Computed values

r²SCAN run on YHf5 [P-62m] finished: states at the Fermi level = 0.68 per eV per atom
r²SCAN run on antiperovskite MgCo3C [Pm-3m] finished: states at the Fermi level = 0.38 per eV per atom
r²SCAN run on SrPd5Te2 [Immm] finished: states at the Fermi level = 0.53 per eV per atom
r²SCAN run on Sc12Ni5Al [Immm] finished: states at the Fermi level = 0.93 per eV per atom
r²SCAN run on V2Ni9Sn [P4/mmm] finished: states at the Fermi level = 0.70 per eV per atom
r²SCAN run on HfZrMn4 [P63mc] finished: states at the Fermi level = 0.49 per eV per atom
r²SCAN run on MnFeSi4 [P4/mmm] finished: states at the Fermi level = 0.34 per eV per atom
r²SCAN run on YAgZn2 [Cmcm] finished: states at the Fermi level = 0.66 per eV per atom
r²SCAN run on La2Pt2Au [P4/mbm] finished: states at the Fermi level = 0.68 per eV per atom
r²SCAN run on CaFeSi2 [P21/m] finished: states at the Fermi level = 0.39 per eV per atom
r²SCAN+rVV10 run on Ba5SiAt4 [I4/m] finished: states at the Fermi level = 0.52 per eV per atom
r²SCAN run on Ba3BiO6 [R-3] finished: states at the Fermi level = 0.64 per eV per atom
r²SCAN run on SrCu4Zn4 [I4/m] finished: states at the Fermi level = 0.35 per eV per atom
r²SCAN run on Sc4NiPt3 [Pmmm] finished: states at the Fermi level = 0.60 per eV per atom
r²SCAN run on Ca6Au5P [Cmmm] finished: states at the Fermi level = 0.44 per eV per atom
r²SCAN run on La2Ir2In [Immm] finished: states at the Fermi level = 0.69 per eV per atom